| Formula | Symmetry | Functional | Result |
|---|---|---|---|
| Ba6InSi2 | Immm | DFT-r2SCAN | avg. Bader charge (Ba) 0.96 e; avg. Bader charge (In) -2.02 e; avg. Bader charge (Si) -1.63 e |
| Hf2V3Cr | R-3m | DFT-r2SCAN | CIELAB lightness 83; CIE a* 0.00; b* 5; C*ab 5 |